Simulation summary

At the PBEsol on r2SCAN geometries level, Zn diffusing interstitially in Ni3Si in Pm-3m (remark: not checked against measurements) shows a migration barrier (within the (001) plane) of 0.71 eV, a migration barrier (in all three dimensions) of 1.28 eV, a solution energy at the highest saddle (against bulk Zn) of 4.59 eV, an energy of the true interstitial above the lowest form, where it takes a host atom's site of 0.58 eV and a migration barrier as a true interstitial, never resting on a host atom's site of 1.06 eV.

At the HSE06 on r2SCAN geometries level, an In atom (bonded to 6 O; 3.96 Å from the defect) at an O vacancy (charge +2; the missing O was bonded to 2 In and 2 Ga; nearest metals Ga at 2.4 Å, In at 2.5 Å, Ga at 2.6 Å, In at 2.9 Å and In at 3.6 Å) in amorphous indium gallium zinc oxide with an atomic ratio of In:Ga:Zn = 2:3:1 (remark: such values missed their lab check, which had only other elements; a learned potential made the glass) shows a quadrupole coupling C_Q of ¹¹⁵In of 251 MHz.

According to r2SCAN+rVV10, the band of the symmetric Ge-H stretch of GeH3 bonded to Si (2 modes per cell) at the reacting site after the step Ge2H6(g) → GeH3* + GeH3* (at an adatom and the nearest rest atom (bare Si and bare Si)) on clean Si(111)-2×2 with adatoms (1.5 nm² cell) (remark: the product may have lower forms) has a mean length of the stretching bonds of 1.530 Å and a Cartesian force constant between the bond's two atoms (along the bond) of 15.6 eV/Å².

According to ωB97M-V/C-PCM//B3LYP-D4, the aqueous reaction H15FSi10 (SMILES F[Si]12[SiH2][SiH]3[SiH2][SiH]([SiH2][SiH]([SiH2]3)[SiH2]1)[SiH2]2) + HOCl → HCl + H15FOSi10 (SMILES F[Si]12O[SiH2][SiH]3[SiH2][SiH]([SiH2][SiH]([SiH2]3)[SiH2]1)[SiH2]2) (solutes in molecular (undissociated) form, 1 M in pure water, implicit solvation only) (remark: checked against only a few measurements) has a Gibbs energy of reaction at 25 °C of -419.8 kJ/mol.

At the r2SCAN level, an O atom (bonded to 2 In and 1 Ga; 3.03 Å from the defect) at interstitial H (charge -1; as a hydroxyl; nearest metals Ga at 2.3 Å, In at 2.5 Å, Ga at 2.5 Å, In at 2.6 Å and In at 2.9 Å) in amorphous indium gallium zinc oxide with an atomic ratio of In:Ga:Zn = 3:2:1 (remark: not checked against measurements; a learned potential made the glass; metals trap two of the electrons, and in HSE06 such forms are almost never as stable as charge +1; includes a lasting rearrangement of the glass; without the cell's charged background, about 0.2 eV higher per unit of positive charge; with the core hole its sign may differ) shows an initial-state O 1s binding-energy shift (relative to its element's mean in the defect-free film) of -0.51 eV and an initial-state O 1s binding-energy shift (relative to the same atom without the defect) of -0.14 eV.

At the PBEsol on HSE06 geometries level, Rh on Si's site in 4H-SiC in P63mc (4H polytype, charge -1, spin 1, on the hexagonal site of Si, about Cs symmetry, nucleus: Si with 4 C at 1.84 to 1.90 Å, 3.1 Å from the atom with the most spin, mean of 2 alike) (remark: the ground state is unsure; the isotropic part lacks core polarization) shows an isotropic ²⁹Si hyperfine coupling a of -12.7 MHz and an axial ²⁹Si hyperfine coupling b (A∥ = a + 2b) of -0.52 MHz.

At the PBEsol ΔSCF on r2SCAN+rVV10 geometries level, a C atom (in C2H7O3Si; bonded to 3 H and O; one of 2 alike) of the adsorbed product of the step O-Si(nPr)(OMe)2* + H2O → O-Si(OH)(OMe)2* + C3H8 (earlier: Si(nPr)(OMe)3 binds at O-H and loses OMe as MeOH) on α-cristobalite SiO2 (101) with silanol number α_OH = 4.9 nm⁻² (single silanols) (adsorption density 0.61 nm⁻²) (remark: not checked against measurements; the product may have lower forms) shows a core-level C 1s binding-energy shift (relative to C bonded to 3 H and O in gaseous Si(nPr)(OMe)3, a mean over 3 such atoms) of -0.07 eV.

At the r2SCAN level, the B-H pair (B_In–H_i) in zinc-blende InP in F-43m (charge +1, C3v symmetry, local vibrational mode: the 9th highest of 10, mostly of atoms other than the defect's H and B, in a phonon gap) (remark: its lab check passed, but had no case like this) shows a harmonic wavenumber of 224 cm-1 and a harmonic wavenumber (D in place of the defect's H) of 222 cm-1.

According to rev-vdW-DF2//r2SCAN+rVV10, the reaction Hf* + F* + NH3(g) → Hf(NH2)* + HF(g) at a top Hf atom (originally bonded to 6 F; already out on the surface, 6.3 Å from its lattice site) on HfO2(-111) (monoclinic, fluorinated surface, 18.3 F/nm²) (restructured surface, 1.31 nm² supercell) (remark: not checked against measurements; the surface has many rebuilt forms, and lower ones may exist; the surface is metastable, as it has a lower form) has a reaction energy of the ligand's uptake of 0.85 eV.

At the ωB97M-V/C-PCM//B3LYP-D4 level, the aqueous cleavage of the Si-Ge bond of Si(GeH3)(OH)2-GeH3 (a cluster model of SiGe) by F⁻ (no further explicit waters, etchant at 1 mol/L, associative path) (remark: this method missed its lab check; with so few waters the barrier may be far off; ωB97M-V's barriers for Ge and SiGe are far above those from measured etch rates) shows a Gibbs energy barrier at 25 °C (largest rise from the reactants or any minimum reached first) of 18.0 kJ/mol and a log10 of the Eyring rate per bond in s⁻¹ (25 °C, 1 mol/L of etchant) of 9.6.

According to HSE06 ΔSCF, an Al atom (bonded to 5 O at 1.84 to 2.12 Å and 1 As at 2.73 Å; bonded to the added O; 1.4 Å into the amorphous Al2O3 from the interface) at an As dangling bond (backed by one Al, one Ga and one In) with added OH (charge -1; spin moment 1 μB; 0.1 Å into the In0.5Ga0.5As from the interface) in a stack of Al2O3 on As-terminated In0.5Ga0.5As(001) (remark: atoms' shifts narrowly missed their lab check; one small model of the interface; the alloy is an ordered stand-in; the mean of any spin-split line; the passivant doesn't stay bonded at the defect; the defect has rebonded away from its first site; the frozen core made Al's shifts 12% off in test molecules) has a core-level Al 2p binding-energy shift (relative to the same atom without the defect) of -0.49 eV.

At the all-electron r2SCAN ΔSCF on r2SCAN+rVV10 geometries level, an S atom (bonded to 2 C) of gaseous thiophene (isolated gas-phase molecule) shows a core-level S 2p3/2 binding-energy shift (relative to S bonded to 2 H in gaseous H2S) of -0.36 eV.

According to ωB97X-D3(BJ), an intermediate in the gas-phase formation of ReCl4I and AlClI2 from ReCl5 and AlI3 via ligand exchange (triplet PES, product bonds already made and reactant bonds still in place) has a Re-Cl distance (bond that the reaction breaks) of 2.52 Å, a Re-Cl Mayer bond order (bond that the reaction breaks) of 0.52, a Al-I distance (bond that the reaction breaks) of 2.59 Å, a Al-I Mayer bond order (bond that the reaction breaks) of 0.72, a Re-I distance (bond that the reaction forms) of 2.77 Å and a Re-I Mayer bond order (bond that the reaction forms) of 0.69.

According to PBEsol (partly with r2SCAN force constants) + T-matrix and Boltzmann transport, Al at an interstitial site (Al_i) in β-Ga2O3 in C2/m (charge state +3, free-carrier scattering neglected, defect concentration 1×10²⁰ cm⁻³, lattice parameters b < c < a) (remark: the same calculation in r2SCAN missed its lab check on dopants that give free carriers; the defect's scattering is probably a little low) has a lattice thermal conductivity at 300 K (along a) of 9.01 W/(m K), a lattice thermal conductivity at 300 K (along b) of 13.5 W/(m K) and a lattice thermal conductivity at 300 K (perpendicular to a and b) of 11.6 W/(m K).

According to RPBE, the In-N pair (In_Ge–N_Ge) in α-Ge (at the measured lattice, charge 0, C3v symmetry, local vibrational mode: the 2nd highest of 2) has a harmonic wavenumber (64-site cell, one k-point) of 412 cm-1.

According to r2SCAN molecular dynamics, one impact of a neutral 25 eV Ar atom on monolayer of WS2 (incident along the normal, aimed at a point 0.1 Å from the highest W atom, on a line that passes 1.77 Å from S at the top and 1.80 Å from S at the top, slab at 0 K, depths below the host's highest atom, negative above it) (remark: one trajectory, not a mean) has a kinetic energy of the slab (at 152.9 fs) of 8.19 eV and a kinetic energy of the slab (at 693.7 fs) of 5.78 eV.